Computed values

## corundum (Al2O3), silicon dopant on an aluminum site neighboring a carbon dopant on an aluminum site (Si_Al–C_Al), defect charge 0, C3 point symmetry
r2SCAN results
mean separation of the defect's carbon atom from 3 neighbouring oxygen atoms: 1.505 Å
mean separation of the defect's silicon atom from 3 neighbouring oxygen atoms: 1.758 Å
total spin magnetic moment: 0 μB